Within r2SCAN+rVV10, the (100) surface of Sc3AlH (Pm-3m) is found to have a surface energy of 1.42 J/m².